DFT results

the aqueous cleavage of the Hf-O bond of Hf(OH)2F-OHf(OH)3 (a cluster model of HfO2) by acid hydrolysis with H3O⁺ (3 further explicit waters, etchant at 1 mol/L, hydrolysis) was studied in ωB97M-V/SMD//B3LYP-D4 (remark: this method missed its lab check; includes the metal's uptake of water; the metal may hold too few waters; forms with a further bridge, which can be much lower, were left out), where its electronic energy of the pre-reaction complex with respect to the separated reactants equals -214.4 kJ/mol, its Eel(TS) − ΣE_el(isolated reactants) for Hf–O cleavage equals -153.7 kJ/mol and its electronic energy of the product complex relative to the isolated reactants equals -166.6 kJ/mol.
Within ωB97M-V/SMD//B3LYP-D4, water attack on a Si(OH)F₂-CH₂SiH₃ cluster representing SiC or SiCO with Si–C bond rupture in aqueous medium (associative route in pure H₂O, 3 explicit waters in addition to the reactants) (remark: this method missed its lab check) is found to have an electronic energy of the pre-reaction complex with respect to the separated reactants of -34.0 kJ/mol, an electronic energy of the Si–O bond-forming first transition state with respect to the separated reactants of -21.3 kJ/mol, an electronic energy change on forming the intermediate adduct from the isolated reactants of -24.2 kJ/mol, a TS2 electronic energy referenced to the free reactants (Si-C bond-breaking step involving 2 H transfers) of 113.4 kJ/mol and an electronic energy of the product complex relative to the isolated reactants of -106.2 kJ/mol.
SiGe oxide etching by HF₂⁻(aq) (cluster Ge(OH)₂F-OSiH₃, Ge-O bond broken) (explicit solvation by 3 further H2O, 1 mol dm⁻³ etchant, by an associative mechanism) was studied in ωB97M-V/SMD//B3LYP-D4 (remark: this method missed its lab check), where its electronic energy of the pre-reaction complex with respect to the separated reactants equals -57.5 kJ/mol, its electronic energy of the Ge–F bond-forming first transition state with respect to the separated reactants equals -53.3 kJ/mol, its electronic energy of the first intermediate (adduct) relative to the separated reactants equals -98.0 kJ/mol, its electronic energy of the second transition state relative to the separated reactants (Ge-F forms and H transfer) equals -60.8 kJ/mol, its Eel(INT2, adduct) − Eel(separated reactants) equals -83.9 kJ/mol and its electronic energy ΔE of the third TS (transfer of H) measured from the isolated reactants equals -83.4 kJ/mol.
the aqueous cleavage of the B-F bond of [B(OH)F2-F]⁻ by OH⁻ (3 further explicit waters, etchant at 1 mol/L, dissociative path) was studied in ωB97M-V/SMD//B3LYP-D4 (remark: this method missed its lab check; continuum solvation is poor at so high a charge), where its electronic energy of the pre-reaction complex with respect to the separated reactants equals -31.1 kJ/mol, its electronic energy of the first transition state relative to the separated reactants (B-F breaks) equals 17.1 kJ/mol, its electronic energy of the intermediate relative to the separated reactants (with the bond broken and nothing in its place) equals 0.4 kJ/mol, its electronic energy of the second transition state (formation of the B–O bond) with respect to the isolated reactants equals 14.9 kJ/mol and its electronic energy of the product complex relative to the isolated reactants equals -74.4 kJ/mol.
Within ωB97M-V/SMD//B3LYP-D4, the aqueous cleavage of the Si-N bond of Si(NHSiH3)2(OH)-NHSiH3 (a cluster model of silicon nitride) by F⁻ (3 further explicit waters, etchant at 1 mol/L, associative path) (remark: this method missed its lab check) is found to have an electronic energy of the pre-reaction complex with respect to the separated reactants of -53.1 kJ/mol, an electronic energy of the Si–F bond-forming first transition state with respect to the separated reactants of -27.7 kJ/mol, an electronic energy of the first intermediate (adduct) relative to the separated reactants of -53.9 kJ/mol, an electronic energy change from the isolated reactants to transition state 2 (hydrogen transfer) of -12.6 kJ/mol, an Eel(INT2, adduct) − Eel(separated reactants) of -18.8 kJ/mol and an Eel(TS3, Si–N breaking and H transfer) − Eel(separated reactants) of -6.0 kJ/mol.
the aqueous cleavage of the In-O bond of In(OH)2(H2O)-OSn(OH)3 (a cluster model of an oxide of In, Ga, Zn or Sn, such as IGZO or ITO) by HF (3 extra explicit H2O, [etchant] = 1 M, incoming ligand coordinates to the metal first) was studied in ωB97M-V/SMD//B3LYP-D4 (remark: this method missed its lab check; includes the metal's uptake of water; the metal may hold too few waters; forms with a further bridge, which can be much lower, were left out), where its electronic energy of the pre-reaction complex with respect to the separated reactants equals -162.3 kJ/mol, its electronic energy of the In–F bond-forming first transition state with respect to the separated reactants equals -134.0 kJ/mol, its electronic energy of the pre-cleavage intermediate bearing a new non-water ligand on the metal, referenced to the free reactants equals -187.5 kJ/mol, its Eel(TS2, In–O cleavage) − Eel(separated reactants) equals -148.6 kJ/mol and its electronic energy of the product complex relative to the isolated reactants equals -152.0 kJ/mol.
the aqueous cleavage of the Al-Sb bond of Al(OH)2(H2O)-SbH2 (a cluster model of AlSb) by HF (3 further explicit waters, etchant at 1 mol/L, a path on which the metal first binds the new group) was studied in ωB97M-V/SMD//B3LYP-D4 (remark: this method missed its lab check; includes the metal's uptake of water; the metal may hold too few waters), where its electronic energy of the pre-reaction complex with respect to the separated reactants equals -67.4 kJ/mol, its TS1 electronic energy relative to infinitely separated reactants (Al-F bond forming, H transferring) equals -39.4 kJ/mol, its first-intermediate electronic energy (after the metal binds a new group other than water, before bond cleavage) referenced to the reactants at infinite separation equals -109.4 kJ/mol, its Eel(TS2, Al–Sb cleavage) − Eel(separated reactants) equals -86.8 kJ/mol, its electronic energy of the second intermediate relative to the separated reactants (with the bond broken and a new group other than water on the metal) equals -94.0 kJ/mol and its electronic energy ΔE of the third TS (transfer of H) measured from the isolated reactants equals -78.6 kJ/mol.
the aqueous cleavage of the Si-O bond of Si(OSiH3)2F-OSiH3 (a cluster model of SiO2) by water (helped by H2SO4) (3 further explicit waters, etchant at 1 mol/L, its parts already together, associative path) was studied in ωB97M-V/SMD//B3LYP-D4 (remark: this method missed its lab check), where its electronic energy of the pre-reaction complex with respect to the separated reactants equals -37.1 kJ/mol, its electronic energy of the Si–O bond-forming first transition state with respect to the separated reactants equals -8.0 kJ/mol, its electronic energy of the first intermediate (adduct) relative to the separated reactants equals -16.1 kJ/mol, its ΔE(TS2, 2 H transfers) relative to separated reactants equals 15.3 kJ/mol, its Eel(INT2, adduct) − Eel(separated reactants) equals -7.4 kJ/mol and its ΔEel of the Si–O bond-breaking transition state TS3 vs. separated reactants equals -3.5 kJ/mol.
Within ωB97M-V/SMD//B3LYP-D4, the aqueous cleavage of the Si-Si bond of Si(BH3⁻)(SiH3)(OH)-SiH3 (a cluster model of silicon with boron) by OH⁻ (3 further explicit waters, etchant at 1 mol/L, associative path) (remark: this method missed its lab check; continuum solvation is poor at so high a charge) is found to have an electronic energy of the pre-reaction complex with respect to the separated reactants of -51.6 kJ/mol, an electronic energy of the Si–O bond-forming first transition state with respect to the separated reactants of 1.5 kJ/mol, an electronic energy of the first intermediate (adduct) relative to the separated reactants of -11.1 kJ/mol, a ΔEel(TS2, Si–Si cleavage) vs. separated reactants of -8.7 kJ/mol, an electronic energy change from the isolated reactants to the second intermediate (bond cleaved, center bearing a new group) of -53.5 kJ/mol and an electronic energy ΔE of the third TS (transfer of H) measured from the isolated reactants of -26.4 kJ/mol.
Within ωB97M-V/SMD//B3LYP-D4, Si-Si bond cleavage in Si(OH)₂F-SiH₃ (a cluster model of silicon) by HF in aqueous solution (explicit solvation by 3 further H2O, 1 mol dm⁻³ etchant, by an associative mechanism) (remark: this method missed its lab check) is found to have an electronic energy of the pre-reaction complex with respect to the separated reactants of -36.4 kJ/mol, an electronic energy of the first saddle point (Si–F bond making with 2 H transfers) relative to the separated-reactant asymptote of -21.5 kJ/mol, an electronic energy change on forming the intermediate adduct from the isolated reactants of -47.9 kJ/mol, an electronic energy of the second transition state relative to the separated reactants (Si-Si breaks and 3 H transfers) of 30.5 kJ/mol and an electronic energy of the product complex relative to the isolated reactants of -160.8 kJ/mol.
the Si-Sn bond-breaking step in wet etching of SiGeSn (modeled by the SiF₃-SnH₃ cluster) by liquid water (associative route in pure H₂O, 3 explicit waters in addition to the reactants) was studied in ωB97M-V/SMD//B3LYP-D4 (remark: this method missed its lab check), where its electronic energy of the pre-reaction complex with respect to the separated reactants equals -21.9 kJ/mol, its electronic energy of the Si–O bond-forming first transition state with respect to the separated reactants equals -23.6 kJ/mol, its electronic energy of the first intermediate (adduct) relative to the separated reactants equals -33.4 kJ/mol, its electronic energy change from the isolated reactants to transition state 2 (hydrogen transfer) equals -23.4 kJ/mol, its Eel(INT2, adduct) − Eel(separated reactants) equals -36.9 kJ/mol and its ΔEel of the Si–Sn bond-breaking transition state TS3 vs. separated reactants equals 4.8 kJ/mol.
the oxidation of GeH₂(OH)–SiH₃ (SiGe model cluster) at the Ge–Si bond by CH3COOOH(aq) (reactants plus 3 explicit H2O, etchant conc. 1 M, multistep oxidative route) was studied in ωB97M-V/SMD//B3LYP-D4 (remark: this method missed its lab check), where its electronic energy of the pre-reaction complex with respect to the separated reactants equals -34.8 kJ/mol, its electronic energy of the Si–O bond-forming first transition state with respect to the separated reactants equals 17.0 kJ/mol, its electronic energy of the intermediate relative to the separated reactants (with the bond whole) equals 1.5 kJ/mol, its electronic energy of the second transition state relative to the separated reactants (Ge-O forms, Ge-Si breaks, O-O breaks and 2 H transfers) equals 23.8 kJ/mol and its electronic energy of the product complex relative to the isolated reactants equals -499.9 kJ/mol.
the aqueous cleavage of the Si-N bond of Si(SiH3)(NH2)2-NHSiH3 (a cluster model of silicon-rich nitride) by H3PO4 (explicit solvation by 3 further H2O, 1 mol dm⁻³ etchant, by an associative mechanism) was studied in ωB97M-V/SMD//B3LYP-D4 (remark: this method missed its lab check), where its electronic energy of the pre-reaction complex with respect to the separated reactants equals -77.4 kJ/mol, its electronic energy of the first intermediate (adduct) relative to the separated reactants equals -145.6 kJ/mol, its ΔE(TS2, 2 H transfers) relative to separated reactants equals -93.2 kJ/mol, its Eel(INT2, adduct) − Eel(separated reactants) equals -118.7 kJ/mol, its ΔE(TS3) vs. separated reactants (3 H transfers) equals -72.5 kJ/mol and its electronic energy change from the isolated reactants to intermediate 3 (adduct) equals -130.5 kJ/mol.
the aqueous-phase reaction of H₂O₂ with the zirconium silicate model cluster Zr(OH)₃–OSi(OH)₃ that breaks the Zr–O bond but preserves the O–O bond (3 extra explicit H2O, [etchant] = 1 M, incoming ligand coordinates to the metal first) was studied in ωB97M-V/SMD//B3LYP-D4 (remark: this method missed its lab check; includes the metal's uptake of water; the metal may hold too few waters; forms with a further bridge, which can be much lower, were left out), where its electronic energy of the pre-reaction complex with respect to the separated reactants equals -95.7 kJ/mol, its electronic energy of the Zr–O bond-forming first transition state with respect to the separated reactants equals -92.0 kJ/mol, its first-intermediate electronic energy (after the metal binds a new group other than water, before bond cleavage) referenced to the reactants at infinite separation equals -106.2 kJ/mol, its ΔE(TS2, 3 H transfers) relative to separated reactants equals -72.5 kJ/mol, its electronic energy of IM2 (uncleaved, with a new non-water group attached to the metal) relative to the sum of the isolated reactant energies equals -137.6 kJ/mol and its electronic energy of the third transition state relative to the separated reactants (Zr-O forms and 2 H transfers) equals -94.5 kJ/mol.
the In-P bond-breaking step in wet etching of InP (modeled by the In(OH)₂(H₂O)-PH₂ cluster) by liquid water (no further explicit waters, etchant at 1 mol/L, hydrolysis) was studied in ωB97M-V/SMD//B3LYP-D4 (remark: this method missed its lab check; includes the metal's uptake of water; the metal may hold too few waters), where its electronic energy of the pre-reaction complex with respect to the separated reactants equals -34.2 kJ/mol, its electronic energy of the transition state relative to the separated reactants (In-O forms, In-P breaks and H transfer) equals 113.2 kJ/mol and its electronic energy of the product complex relative to the isolated reactants equals 28.1 kJ/mol.
Within ωB97M-V/SMD//B3LYP-D4, Zr–O bond cleavage in Zr(OH)₃-OZr(OH)₃ (a cluster model of ZrO₂) by H₂PO₄⁻ in aqueous solution (3 extra explicit H2O, [etchant] = 1 M, incoming ligand coordinates to the metal first) (remark: this method missed its lab check; includes the metal's uptake of water; the metal may hold too few waters; forms with a further bridge, which can be much lower, were left out) is found to have an electronic energy of the pre-reaction complex with respect to the separated reactants of -139.2 kJ/mol, an electronic energy of the Zr–O bond-forming first transition state with respect to the separated reactants of -122.7 kJ/mol, a first-intermediate electronic energy (after the metal binds a new group other than water, before bond cleavage) referenced to the reactants at infinite separation of -182.8 kJ/mol, an electronic energy change from the isolated reactants to transition state 2 (hydrogen transfer) of -146.1 kJ/mol, an electronic energy of IM2 (uncleaved, with a new non-water group attached to the metal) relative to the sum of the isolated reactant energies of -173.5 kJ/mol and an E_elec of the Zr–O bond-forming transition state TS3 relative to the sum of the isolated reactant energies of -171.7 kJ/mol.